{"formula": "β-IrSn4", "case": "r2SCAN-relaxed structure", "xc": "hybrid DFT (HSE06)", "ρ₀λ product along a (constant mean free path approximation) [×10⁻¹⁶ Ω m²]": 20.8, "ρλ along the c axis at constant λ [×10⁻¹⁶ Ω m²]": 30.4, "ratio λ/⟨σ⟩ of mean free path to direction-averaged conductivity (constant λ) [×10⁻¹⁶ Ω m²]": 23.3}
{"formula": "YAlGe", "sg": "Cmcm", "case": "r2SCAN structure, axes a < c < b", "xc": "DFT (r2SCAN)", "ρ₀λ product along a (constant mean free path approximation) [×10⁻¹⁶ Ω m²]": 14.6, "ρ₀λ product along b (constant mean free path approximation) [×10⁻¹⁶ Ω m²]": 30.7, "ρλ along the c axis at constant λ [×10⁻¹⁶ Ω m²]": 23.2, "ratio λ/⟨σ⟩ of mean free path to direction-averaged conductivity (constant λ) [×10⁻¹⁶ Ω m²]": 20.8}
{"formula": "NaAlGe (sodium aluminum germanide)", "sg": "P4/nmm", "case": "r2SCAN-relaxed structure", "xc": "DFT (r2SCAN)", "ρ₀λ product along a (constant mean free path approximation) [×10⁻¹⁶ Ω m²]": 71.2, "ρλ along the c axis at constant λ [×10⁻¹⁶ Ω m²]": 883, "ratio λ/⟨σ⟩ of mean free path to direction-averaged conductivity (constant λ) [×10⁻¹⁶ Ω m²]": 103}
{"formula": "LaAu", "sg": "Pnma", "case": "r2SCAN structure, axes b < c < a", "xc": "DFT (r2SCAN)", "ρ₀λ product along a (constant mean free path approximation) [×10⁻¹⁶ Ω m²]": 23.6, "ρ₀λ product along b (constant mean free path approximation) [×10⁻¹⁶ Ω m²]": 28.7, "ρλ along the c axis at constant λ [×10⁻¹⁶ Ω m²]": 20.5, "ratio λ/⟨σ⟩ of mean free path to direction-averaged conductivity (constant λ) [×10⁻¹⁶ Ω m²]": 23.8}
{"formula": "intermetallic Li2AgIn", "sg": "F-43m", "xc": "TASK", "remark": "not checked against measurements", "ρ₀λ product (constant mean free path approximation) [×10⁻¹⁶ Ω m²]": 9.84}
{"formula": "TiP (titanium phosphide)", "sg": "P63/mmc", "case": "r2SCAN-relaxed structure", "xc": "hybrid DFT (HSE06)", "ρ₀λ product along a (constant mean free path approximation) [×10⁻¹⁶ Ω m²]": 21.3, "ρλ along the c axis at constant λ [×10⁻¹⁶ Ω m²]": 31.0, "ratio λ/⟨σ⟩ of mean free path to direction-averaged conductivity (constant λ) [×10⁻¹⁶ Ω m²]": 23.8}
{"formula": "BaAl2Si2", "sg": "I4/mmm", "case": "r2SCAN structure", "xc": "DFT (PBEsol)", "ρ₀λ product along a (constant mean free path approximation) [×10⁻¹⁶ Ω m²]": 30.5, "ρλ along the c axis at constant λ [×10⁻¹⁶ Ω m²]": 34.9, "ratio λ/⟨σ⟩ of mean free path to direction-averaged conductivity (constant λ) [×10⁻¹⁶ Ω m²]": 31.8}
{"formula": "D024 HfPd3", "case": "r2SCAN-relaxed structure", "xc": "DFT (r2SCAN)", "ρ₀λ product along a (constant mean free path approximation) [×10⁻¹⁶ Ω m²]": 45.4, "ρλ along the c axis at constant λ [×10⁻¹⁶ Ω m²]": 26.9, "ratio λ/⟨σ⟩ of mean free path to direction-averaged conductivity (constant λ) [×10⁻¹⁶ Ω m²]": 36.9}
{"formula": "MnP-type ZrTe", "sg": "Pnma", "case": "r2SCAN structure, axes b < c < a", "xc": "DFT (PBEsol)", "ρ₀λ product along a (constant mean free path approximation) [×10⁻¹⁶ Ω m²]": 39.6, "ρ₀λ product along b (constant mean free path approximation) [×10⁻¹⁶ Ω m²]": 29.4, "ρλ along the c axis at constant λ [×10⁻¹⁶ Ω m²]": 43.6, "ratio λ/⟨σ⟩ of mean free path to direction-averaged conductivity (constant λ) [×10⁻¹⁶ Ω m²]": 36.5}
{"formula": "CsCl-type OsSi", "case": "r2SCAN-relaxed structure", "xc": "r2SCAN + SOC", "ρ₀λ product (constant mean free path approximation) [×10⁻¹⁶ Ω m²]": 22.3}
{"formula": "LaNiBN", "sg": "P4/nmm", "case": "r2SCAN structure", "xc": "hybrid DFT (HSE06)", "ρ₀λ product along a (constant mean free path approximation) [×10⁻¹⁶ Ω m²]": 11.1, "ρλ along the c axis at constant λ [×10⁻¹⁶ Ω m²]": 24.7, "ratio λ/⟨σ⟩ of mean free path to direction-averaged conductivity (constant λ) [×10⁻¹⁶ Ω m²]": 13.6}
{"formula": "B2 LuAu", "sg": "Pm-3m", "case": "r2SCAN-relaxed structure", "xc": "DFT (PBEsol)", "ρ₀λ product (constant mean free path approximation) [×10⁻¹⁶ Ω m²]": 11.5}
{"formula": "AlB2-type LuB2", "sg": "P6/mmm", "case": "r2SCAN-relaxed structure", "xc": "r2SCAN + SOC", "ρ₀λ product along a (constant mean free path approximation) [×10⁻¹⁶ Ω m²]": 10.3, "ρλ along the c axis at constant λ [×10⁻¹⁶ Ω m²]": 12.4, "ratio λ/⟨σ⟩ of mean free path to direction-averaged conductivity (constant λ) [×10⁻¹⁶ Ω m²]": 10.9}
{"formula": "intermetallic ScNi", "sg": "Pm-3m", "xc": "DFT (PBEsol)", "remark": "not checked against measurements", "ρ₀λ product (constant mean free path approximation) [×10⁻¹⁶ Ω m²]": 7.12}
{"formula": "Ni2Si", "sg": "Pnma", "xc": "r2SCAN + SOC", "remark": "not checked against measurements", "ρ₀λ product along a (constant mean free path approximation) [×10⁻¹⁶ Ω m²]": 10.8, "ρ₀λ product along b (constant mean free path approximation) [×10⁻¹⁶ Ω m²]": 11.5, "ρλ along the c axis at constant λ [×10⁻¹⁶ Ω m²]": 12.6, "ρλ averaged over directions at constant λ [×10⁻¹⁶ Ω m²]": 11.6}
{"formula": "AuIn2", "sg": "Fm-3m", "xc": "RPBE", "remark": "not checked against measurements", "ρ₀λ product (constant mean free path approximation) [×10⁻¹⁶ Ω m²]": 12.1}